DFT results

compound  system  functional  remark  result
gallium zinc oxide (amorphous, 5 Ga per 1 Zn)  Ga atom (bonded to 4 O; 2.98 Å from the defect) at interstitial H (charge -1; as H on metal; nearest metals Ga at 1.5 Å, Zn at 2.2 Å, Ga at 2.7 Å, Ga at 3.0 Å and Ga at 3.3 Å)  r²SCAN  such values missed their lab check; a learned potential made the glass; usually not the lowest form at this charge; includes a lasting rearrangement of the glass  ⁷¹Ga QCC (C_Q) -17.4 MHz; quadrupole asymmetry parameter η 0.89
indium gallium oxide (amorphous, 1 In per 2 Ga)  Ga atom (bonded to 4 O; 2.77 Å from the defect) at interstitial H (charge -1; as H on metal; nearest metals Ga at 1.5 Å, Ga at 2.8 Å, Ga at 3.0 Å, Ga at 3.3 Å and In at 3.4 Å)  HSE06 on r²SCAN geometries  such values missed their lab check; a learned potential made the glass; usually not the lowest form at this charge  ⁷¹Ga QCC (C_Q) 20.9 MHz
amorphous Ga2O3  Ga atom (with a share of the trapped electrons; neighbours O at 1.85, 1.93 and 1.99 Å; nearest metal Ga at 2.47 Å; 1.46 Å from the defect) at an O vacancy with one H 2.4 Å away (charge -1; as H on metal; the missing O was bonded to 4 Ga; the metals nearest to the vacant site are Ga at 1.2 Å, Ga at 1.5 Å, Ga at 3.2 Å, Ga at 3.4 Å and Ga at 3.4 Å)  LAK on r²SCAN geometries  such values missed their lab check; a learned potential made the glass; metals trap two of the electrons  ⁷¹Ga QCC (C_Q) 25.9 MHz; quadrupole asymmetry parameter η 0.48
indium gallium oxide (amorphous, 1 In per 5 Ga)  Ga atom (bonded to 4 O at 1.83 to 1.90 Å), undefected host, quenched structure no. 6  HSE06 on r²SCAN geometries  such values missed their lab check; a learned potential made the glass  ⁷¹Ga QCC (C_Q) 15.6 MHz